triclinic MgSnPb2TeS3 in #2 by DFT (PBEsol) (remark: doubtful: the cell and its end members may not have kept one structure) => E_mix (ref. Pb2SnMgTe4 and Pb2SnMgS4, both C2/m) 47.37 meV/atom